First-principles data

## a regular As-As bond with added O near the interface of Al2O3 on As-terminated In0.5Ga0.5As(001), 1.2 Å into the In0.5Ga0.5As from interface 1, the upper As-terminated (001) face of In0.5Ga0.5As against Al2O3
HSE results
remark: one site in one model; the passivant doesn't stay bonded at the defect; the defect moves or rebonds away from this site; not checked against measurements
binding energy (positive if bound) relative to a free O atom (Fermi level at mid-gap of In0.5Ga0.5As): 5.11 eV
binding energy (positive if bound) relative to a free O atom (Fermi level at the CBM of In0.5Ga0.5As): 5.63 eV

## As vacancy–O complex in the interface region of Al2O3 on the Ga-terminated (001) surface of GaAs, 1.7 Å deep in GaAs, from interface 1 at its cation-terminated top (001) face bordering Al2O3
HISS results
remark: one site in one model; the defect moves or rebonds away from this site; not checked against measurements
binding energy (positive if bound) relative to a free O atom (Fermi level at the CBM of GaAs): 4.72 eV